Task: estimate the r2SCAN+rVV10 result for C23H12OS2 (#5).
Answer: calculated least direct gap 0.82 eV

Q: What does HSE06 give for BeCdS2 (#33)?
A: The calculated least direct gap is 3.60 eV and the calculated band gap with spin-orbit coupling is 3.59 eV.